PBEsol gives Co₇Ag (P-6m2) (+1.2% strain applied along the [11-20] axis) an average volume per atom of 11 Å3/atom.